crystal & case & functional & remark & result \\
\hline
dissociation step Al(CH₃CH(CH₂)CH₃)2Cl(ad) → Al(CH₃CH(CH₂)CH₃)2(ad) + Cl(ad) on the Al-terminated γ-TiAl(110) slab & - & harmonic transition-state theory on r2SCAN+rVV10//rev-vdW-DF2 & the same calculation in rev-vdW-DF2 missed its lab check on barriers; the slab's lower magnetic state isn't used & log10 of the forward rate constant in s⁻¹ (200 °C) 10.3; log10 of the forward rate constant in s⁻¹ (300 °C) 10.8; log10 of the forward rate constant in s⁻¹ (400 °C) 11.1; log10 of the backward rate constant in s⁻¹ (300 °C, per site at unit coverages) 11.9; log10 of the reaction probability per collision from the gas (300 °C) 0.0 \\
the reaction Al(CH3)2Cl* + TaF5* → Al(CH3)2ClF* + TaF4* on Al-terminated Al3Ta(110) & - & harmonic transition-state theory on optB88-vdW//rev-vdW-DF2 & the same calculation in rev-vdW-DF2 missed its lab check on barriers; further bonds break past the saddle & log10 of the forward rate constant in s⁻¹ (200 °C, per site at unit coverages) 9.7; log10 of the forward rate constant in s⁻¹ (300 °C, per site at unit coverages) 10.3; log10 of the forward rate constant in s⁻¹ (400 °C, per site at unit coverages) 10.6; log10 of the backward rate constant in s⁻¹ (300 °C, per site at unit coverages) 4.3 \\
the reaction CHC(C)O* → CCO* + CH* on Mo(110) & - & harmonic transition-state theory on RPBE//rev-vdW-DF2 & - & log10 of the forward rate constant in s⁻¹ (200 °C) 8.2; log10 of the forward rate constant in s⁻¹ (300 °C) 9.1; log10 of the forward rate constant in s⁻¹ (400 °C) 9.7; log10 of the backward rate constant in s⁻¹ (300 °C, per site at unit coverages) -0.7 \\
breakdown of CH₃C(C)(CH₃)NH₂ already adsorbed on iridium (111) into CH₃C(C)CH₃* and NH₂* & - & harmonic transition-state theory on RPBE//rev-vdW-DF2 & - & log10 of the forward rate constant in s⁻¹ (200 °C) 6.3; log10 of the forward rate constant in s⁻¹ (300 °C) 7.8; log10 of the forward rate constant in s⁻¹ (400 °C) 8.9; log10 of the backward rate constant in s⁻¹ (300 °C, per site at unit coverages) 5.6 \\
reaction Cu(dmap)2* → Cu(CH3N(CH3)CH2C(CH3)O)(dmap)* + H* on Al-terminated θ-CuAl2(001) & dmap: 1-dimethylamino-2-propoxide & harmonic transition-state theory on rev-vdW-DF2 & this method missed its lab check on barriers; the barrier may be too low, as DFT didn't follow the whole path & log10 of the forward rate constant in s⁻¹ (200 °C) 2.2; log10 of the forward rate constant in s⁻¹ (300 °C) 4.2; log10 of the forward rate constant in s⁻¹ (400 °C) 5.6; log10 of the reaction probability per collision from the gas (300 °C) 0.0 \\
dissociation of adsorbed RuO₃(OH) into adsorbed RuO₄ and H on Ru(10-15) & - & harmonic transition-state theory on r2SCAN+rVV10//rev-vdW-DF2 & the same calculation in rev-vdW-DF2 missed its lab check on barriers & log10 of the forward rate constant in s⁻¹ (200 °C) 3.3; log10 of the forward rate constant in s⁻¹ (300 °C) 5.0; log10 of the forward rate constant in s⁻¹ (400 °C) 6.2; log10 of the backward rate constant in s⁻¹ (300 °C, per site at unit coverages) 2.9 \\
conversion of surface-bound cyclo[CCH₂CH₂CHCHCHCH₂CH] to cyclo[CCCH₂CH₂CHCHCHCH₂] by O adatoms, with OH* as co-product, on Rh(211) & - & harmonic transition-state theory on optB88-vdW//rev-vdW-DF2 & the same calculation in rev-vdW-DF2 missed its lab check on barriers & log10 of the forward rate constant in s⁻¹ (200 °C, per site at unit coverages) 4.0; log10 of the forward rate constant in s⁻¹ (300 °C, per site at unit coverages) 5.6; log10 of the forward rate constant in s⁻¹ (400 °C, per site at unit coverages) 6.7; log10 of the backward rate constant in s⁻¹ (300 °C, per site at unit coverages) -0.3 \\
the reaction SiHN(CH3)2* → N(CH3)2* + SiH* on Ni-terminated δ-Ni2Si(100) (axes b < a < c) & - & harmonic transition-state theory on r2SCAN+rVV10//rev-vdW-DF2 & the same calculation in rev-vdW-DF2 missed its lab check on barriers & log10 of the forward rate constant in s⁻¹ (200 °C) 0.3; log10 of the forward rate constant in s⁻¹ (300 °C) 2.5; log10 of the forward rate constant in s⁻¹ (400 °C) 4.0; log10 of the backward rate constant in s⁻¹ (300 °C, per site at unit coverages) 6.1 \\
reaction Cu(dmap)* + O* → Cu(CH3N(CH3)CH2C(CH3)O)* + OH* on Cu(111) & dmap: 1-dimethylamino-2-propoxide & harmonic transition-state theory on RPBE//rev-vdW-DF2 & - & log10 of the forward rate constant in s⁻¹ (200 °C, per site at unit coverages) 4.5; log10 of the forward rate constant in s⁻¹ (300 °C, per site at unit coverages) 6.1; log10 of the forward rate constant in s⁻¹ (400 °C, per site at unit coverages) 7.2; log10 of the backward rate constant in s⁻¹ (300 °C, per site at unit coverages) -1.4 \\
reaction TiHF₃* + H* → TiF₃* + H₂* on Al-terminated Al₃Ti(110) & - & harmonic transition-state theory on r2SCAN+rVV10//rev-vdW-DF2 & the same calculation in rev-vdW-DF2 missed its lab check on barriers; the saddle is only one stage's, and another may be higher; DFT didn't follow the whole path & log10 of the forward rate constant in s⁻¹ (200 °C, per site at unit coverages) 4.5; log10 of the forward rate constant in s⁻¹ (300 °C, per site at unit coverages) 6.1; log10 of the forward rate constant in s⁻¹ (400 °C, per site at unit coverages) 7.2 \\
CH₂C(CH)CCH* → CH₂C(C)CCH* + H* on Ru/Si-terminated RuSi(110) with the CsCl structure & - & harmonic transition-state theory on r2SCAN+rVV10//rev-vdW-DF2 & the same calculation in rev-vdW-DF2 missed its lab check on barriers; the surface itself rearranges & log10 of the forward rate constant in s⁻¹ (200 °C) 3.3; log10 of the forward rate constant in s⁻¹ (300 °C) 5.1; log10 of the forward rate constant in s⁻¹ (400 °C) 6.4; log10 of the backward rate constant in s⁻¹ (300 °C, per site at unit coverages) 9.6 \\
Al(N(CH₃)₂)F(ad) dissociation to Al(N(CH₃)₂)(ad) + F(ad) over CoAl(110) (Al/Co termination) & - & harmonic transition-state theory on optB88-vdW//rev-vdW-DF2 & the same calculation in rev-vdW-DF2 missed its lab check on barriers & log10 of the forward rate constant in s⁻¹ (200 °C) 3.2; log10 of the forward rate constant in s⁻¹ (300 °C) 5.1; log10 of the forward rate constant in s⁻¹ (400 °C) 6.3; log10 of the backward rate constant in s⁻¹ (300 °C, per site at unit coverages) 11.8 \\